| Compound | Space group | Case | Method | Remark | Net p spin on the atom (in its PAW sphere) [electrons] |
|---|---|---|---|---|---|
| alpha-quartz SiO2 | P3221 | Al on Si's site next to F on O's site, charge +1, spin 1/2, about C1 symmetry, nucleus: O with 2 Si at 1.60 to 1.63 Å, 2.53 Å from the atom with the most spin | HSE | HSE06, which gave the structure, may spread the hole too far | 0.077 |
| β-N<sub>4</sub>Si<sub>3</sub> | P6<sub>3</sub>/m | nitrogen self-interstitial (N<sub>i</sub>), charge 0, spin 1/2, about Cs symmetry, nucleus: N with 3 Si at 1.71 to 1.74 Å, 3.7 Å from the atom with the most spin, mean of 2 alike | HSE | - | 0.014 |
| sapphire (Al<sub>2</sub>O<sub>3</sub>) | - | pair made of an aluminum vacancy and substitutional chlorine on the oxygen site (VAl–ClO), charge -1, spin 1/2, about C1 symmetry, nucleus: O with 3 Al at 1.88 to 1.95 Å, with the most spin | HSE | - | 0.639 |
| Si2N2O | Cmc21 | B on Si's site, charge +1, spin 1, about C1 symmetry, nucleus: O with 1 B at 1.42 Å and 1 Si at 1.64 Å, 2.49 Å from the atom with the most spin | HSE | - | 0.072 |